## (Mg, W) co-doped layered hexagonal GaN with 37.5% Mg and 12.5% W on the cation sites, layers held flat, stress-free, one quasi-random Ga24Mg18W6N48 cell
DFT (PBEsol) results
remark: not checked against measurements; an electronic state is unsure
relative energy (wurtzite phase = 0): 106.7 meV per formula unit

## sphalerite-structure ZnS:Mg (16.7 at.% of cations), stress-free, one quasi-random Zn40Mg8S48 cell
r2SCAN+rVV10 results
remark: not checked against measurements
relative energy (wurtzite phase = 0): -2.7 meV per formula unit

## (Be, Ge) co-doped layered hexagonal GaN with 25% Be and 25% Ge on the cation sites, layers held flat, stress-free, one quasi-random Ga24Be12Ge12N48 cell
DFT (PBEsol) results
remark: not checked against measurements
relative energy (wurtzite phase = 0): 438.4 meV per formula unit

## zinc blende Zn0.67Mg0.33O with S on 8.33% of the anion sites, stress-free, one quasi-random Zn32Mg16O44S4 cell
HSE06 on r2SCAN+rVV10 geometries results
remark: not checked against measurements
relative energy (wurtzite phase = 0): 30.4 meV per formula unit

## ZB AlN containing 8.33% lithium and 8.33% tantalum (cation basis), stress-free, one quasi-random Al40Li4Ta4N48 cell
DFT-LDA results
remark: not checked against measurements
relative energy (wurtzite phase = 0): 12.9 meV per formula unit

## Ca/Sn co-doped rocksalt AlN with 25% Ca and 25% Sn on the cation sites, stress-free, one quasi-random Al24Ca12Sn12N48 cell
r2SCAN+rVV10 results
remark: this method missed its lab check
relative energy (wurtzite phase = 0): 201.6 meV per formula unit

## (Zn, Ge) co-doped layered hexagonal GaN with 12.5% Zn and 12.5% Ge on the cation sites, layers held flat, stress-free, one quasi-random Ga36Zn6Ge6N48 cell
r2SCAN+rVV10 results
remark: not checked against measurements
relative energy (wurtzite phase = 0): 451.6 meV per formula unit

## ZB GaN containing 12.5% lithium and 25% hafnium (cation basis), stress-free, one quasi-random Ga30Hf12Li6N48 cell
r2SCAN meta-GGA results
remark: not checked against measurements
relative energy (wurtzite phase = 0): 99.7 meV per formula unit